First-principles data

Crystal & Space group & Case & Method & Result \\
\hline
1T-Nb2CS2 & P-3m1, no. 164 & - & r²SCAN+D3(BJ) & density of states within about 0.2 eV of the Fermi energy 0.288 states/eV per atom \\
orthorhombic Cd2LaNi & Cmcm, no. 63 & uniaxially strained by +1.5% along [010], zero transverse strain & r2SCAN & density of states within about 0.2 eV of the Fermi energy 0.463 states/eV per atom; strain-induced change in total energy 1.482 meV per atom; σ (uniaxial, tension positive) 1.778 GPa \\